compound & method & remark & log10 of the rate constant in cm³ molecule⁻¹ s⁻¹ (100 °C, high-pressure limit) & log10 of the rate constant in cm³ molecule⁻¹ s⁻¹ (200 °C, high-pressure limit) & log10 of the rate constant in cm³ molecule⁻¹ s⁻¹ (300 °C, high-pressure limit) & log10 of the rate constant in cm³ molecule⁻¹ s⁻¹ (400 °C, high-pressure limit) \\
\hline
vapor-phase conversion of RhH(PF$_3$)$_3$ into RhH(SiH$_2$Cl)Cl(PF$_3$)$_3$ via SiH$_2$Cl$_2$ oxidative addition & transition-state theory with Eckart tunneling on PBE0-D3(BJ)//ωB97X-D3(BJ) & the same calculation in ωB97M-V missed its lab check on rates; may be far slower at low pressure & -19.7 & -19.0 & -18.5 & -18.1 \\
gas-phase formation of WCl$_3$F$_2$ and HCl from WCl$_4$F and HF by protonolysis & transition-state theory with Eckart tunneling on PW6B95-D3(BJ)//ωB97X-D3(BJ) & the same calculation in ωB97M-V missed its lab check on rates; strong spin-orbit coupling is left out & -13.9 & -13.7 & -13.6 & -13.4 \\
the gas-phase protolysis WF6 + CH3C(O)OH → W(CH3C(O)O)F5 + HF & transition-state theory with Eckart tunneling on r2SCAN-D4//ωB97X-D3(BJ) (ωB97X-V for some structures) & the same calculation in ωB97M-V missed its lab check on rates & -20.8 & -19.4 & -18.5 & -17.9 \\
metathesis reaction SiBr$_4$ + SiH(CH$_3$)$_3$ → SiHBr$_3$ + SiBr(CH$_3$)$_3$ in the gas phase & transition-state theory with Eckart tunneling on PBE0-D3(BJ)//ωB97X-D3(BJ) & not checked against measurements & -35.0 & -30.7 & -27.8 & -25.8 \\